DFT results

According to DFT (PBEsol), Al₂Co in P4/mmm has an energy of formation of -0.4 eV/atom.